DFT results

crystal & symmetry & system & theory & remark & result \\
\hline
PbZrO$_{3}$ & Pbam, no. 55 & N$_\text{O}$ defect, 4f site at (0, 0.5, 0.27) & r2SCAN with HSE06 band edges & - & emission FWHM at room temperature for electron capture in charge state 0 0.55 eV \\
C$_{12}$H$_{10}$MgO$_{5}$S (010) surface & C2/c, no. 15 & top layer S, then 2 O, from the bulk band edges & HSE06 & - & VBM depth below vacuum 6.19 eV \\
MgGa$_{2}$Se$_{2}$S$_{2}$ & R$\bar{3}$m, no. 166 & Se$_\text{S}$ defect & r2SCAN+rVV10 with HSE06 band edges & - & donor level (0/+) above E$_{v}$ 0.39 eV; donor level (0/+) below E$_{c}$ 1.99 eV \\
ZnSe & - & Zr migration by the interstitial mechanism, zinc-blende, charge +2, unpaired electrons: 2 & r²SCAN & The search reached its limit of time before it had tried every likely hop, so a lower path is likelier than usual; If the spin changes on the way, to 0 unpaired electrons, the barrier in r2SCAN could be as low as 0.74 eV; If the spin changes on the way, to 0 unpaired electrons, the barrier in HSE06 could be as low as 0.90 eV; this method missed its lab check & 3D migration barrier 1.31 eV \\
SrAu$_{2}$S$_{2}$ & I4$_{1}$/amd, no. 141 & Li$_\text{Sr}$ defect & HSE06 & - & acceptor level (-/0) above E$_{v}$ 0.05 eV; acceptor level (-/0) below E$_{c}$ 2.37 eV \\
Ba$_{3}$InSe$_{4}$Br & I4/mcm, no. 140 & - & r2SCAN+rVV10 with HSE06 band edges & only lower bounds & Fermi-level limit for hole doping measured upward from the top of the valence band 0.27 eV; n-type pinning energy below the conduction band minimum 1.13 eV \\
Mn3FeB4 & Pm & (012) surface, ending in 2 B over MnFe & r²SCAN & - & WF 4.90 eV \\
BaPd$_{2}$Sb$_{2}$ (001) surface & P4/nmm, no. 129 & top layer half a plane of Ba, then Sb and, on the other side, top layer half a plane of Ba, then Pd & r²SCAN & - & average surface energy 0.89 J m-2; directionally averaged mean tensile surface stress f -0.4 N/m \\
Ag$_{2}$Ta$_{4}$O$_{11}$ & R$\bar{3}$c, no. 167 & Ta$_\text{i}$ defect & r2SCAN with HSE06 band edges & further charges may be stable & double donor level (+/2+) above E$_{v}$ 3.66 eV; double donor level (+/2+) below E$_{c}$ 0.47 eV \\
low quartz (SiO$_{2}$) & - & F$_\text{O}$–As$_\text{Si}$ pair & HSE06 & - & transition level (0/2+) above E$_{v}$ 1.78 eV; transition level (0/2+) below E$_{c}$ 6.00 eV; transition level (2-/0) above E$_{v}$ 6.97 eV; transition level (2-/0) below E$_{c}$ 0.82 eV \\
Na$_{2}$Cu$_{2}$ZrS$_{4}$ & C2/m, no. 12 & Al$_\text{Zr}$ defect & r2SCAN with HSE06 band edges & - & unpaired electron number in the q = 0 state 1; unpaired electron number in the q = -1 state 0.00 \\
Li$_{8}$N$_{2}$Te & I4$_{1}$md, no. 109 & V$_\text{N}$ defect, at the chemical potential limit most favorable to the defect & r2SCAN with HSE06 band edges & - & energy of defect formation with the Fermi level at the gap centre 0.82 eV \\
CsHSO4 & P21/c & (010) surface, ending in H over half a plane of O, O and CsS, from the bulk band edges & r²SCAN & - & E$_{vac}$ − E$_{CBM}$ 0.23 eV \\
CuC$_{3}$NH$_{4}$I & P$\bar{1}$, no. 2 & V$_\text{N}$ defect, chemical potentials set by the host's decomposition products & r2SCAN+rVV10 with HSE06 band edges & - & formation energy at the VBM for charge state 0 0.52 eV; formation energy at the VBM for charge state -1 1.79 eV \\
Zn$_{3}$BeTe$_{4}$ & P$\bar{4}$3m, no. 215 & F$_\text{Te}$ defect, at the chemical potential limit most favorable to the defect & r2SCAN+rVV10 with HSE06 band edges & - & energy of defect formation with the Fermi level at the gap centre 2.73 eV \\
TaS$_{2}$BrCl & P$\bar{1}$, no. 2 & - & r2SCAN+rVV10 & - & exfoliation energy per unit area 15.0 meV Å⁻²; E$_{exfoliation}$ 54 meV/atom; ionization potential of the 2D sheet 5.62 eV \\
(Co$_{x}$Cr$_{1-x}$)$_{2}$B (x = 0.25) & I4/mcm, no. 140 & random mixed crystal & r²SCAN & - & volume per atom 9.2 Å³ per atom \\
Al$_{2}$Si$_{2}$O$_{7}$ & C2/c, no. 15 & F$_\text{O}$ defect, Wyckoff position 8f (0.21, 0.42, 0.11), at the chemical potential limit most favorable to the defect & r2SCAN with HSE06 band edges & - & energy of defect formation with the Fermi level at the gap centre 0.69 eV \\
Ag$_{4}$HgGe$_{2}$S$_{7}$ & Cc, no. 9 & Hg$_\text{Ag}$ defect, crystallographic site 4a located at 0.06, 0.28, 0.36 & HSE06 & - & donor level (0/+) above E$_{v}$ 1.61 eV; donor level (0/+) below E$_{c}$ 0.01 eV \\
MgP$_{2}$O$_{6}$ (010) surface & C2/c, no. 15 & top layer 2 O, then Mg, from the bulk band edges & HSE06 & - & VBM depth below vacuum 10.86 eV \\
Cu$_{2}$HgSiTeS$_{3}$ & Cm, no. 8 & V$_\text{Te}$ defect & r2SCAN with HSE06 band edges & - & unpaired electron number in the q = 0 state 0.00; unpaired electron number in the q = -1 state 1 \\
Sr$_{3}$In$_{2}$P$_{4}$ & Pnnm, no. 58 & self-trapped hole (STH) & r2SCAN+rVV10 & no self-trapped carrier was found & polaron self-trapping energy 0.00 eV \\
MgAlON (110) surface & Pca2$_{1}$, no. 29 & top layer O, then Mg and, on the other side, top layer AlN, then MgO & r²SCAN & - & average surface energy 1.93 J m-2; occupied surface-state energy referenced to the valence band top 0.34 eV; E$_{CBM}$ − E$_{SS}$ (lowest unoccupied surface state) 0.63 eV; directionally averaged mean tensile surface stress f -0.7 N/m \\
TiW7 & Im-3m & dilute Ga solute & r²SCAN & it replaces W & dissolution energy at saturation 1.48 eV; solute misfit volume -0.5 Å³ per solute atom \\